Relaxed structures from a DFT study of the gas-phase reaction MoOF4 + SiH(NH2)3 → MoH(OSi(NH2)3)F4; second reactant: a molecular model of a hydride on nitride, surface modeled: silicon nitride

They can include metastable forms and fragments. Learned potentials proposed many of the starting structures.

A free molecule (4 F, 7 H, 1 Mo, 3 N, 1 O and 1 Si atoms, singlet), relaxed in ωB97X-D3(BJ):
17
pbc="F F F"
Mo -0.797 0.954 1.343
F -1.282 0.299 3.004
F -1.912 0.881 -0.228
F 0.814 1.315 2.213
F -0.673 2.782 0.953
H -2.277 1.552 1.696
N 0.63 0.934 -0.443
H 0.271 1.536 -1.174
H 1.55 1.248 -0.156
Si 0.353 -0.821 -0.549
N -0.446 -1.148 -2
H -1.257 -0.596 -2.242
H -0.535 -2.101 -2.318
N 1.707 -1.807 -0.374
H 2.302 -2.09 -1.134
H 2.039 -2.098 0.531
O -0.487 -0.84 0.878

A free molecule (4 F, 7 H, 1 Mo, 3 N, 1 O and 1 Si atoms, singlet), relaxed in ωB97X-D3(BJ):
17
pbc="F F F"
Mo 0.779 0.357 1.638
F 2.641 0.302 1.577
F 1.039 -1.512 1.779
F 0.996 1.45 3.109
F 0.669 1.996 0.705
H -0.21 -0.206 2.807
N -1.505 -1.546 -1.235
H -1.796 -2.25 -0.577
H -1.627 -1.814 -2.197
Si -0.708 -0.148 -0.738
N 1.059 -0.267 -0.523
H 1.471 -1.193 -0.552
H 1.656 0.391 -1.009
N -1.012 1.123 -1.811
H -0.564 2.015 -1.652
H -1.936 1.238 -2.197
O -0.951 0.065 0.876
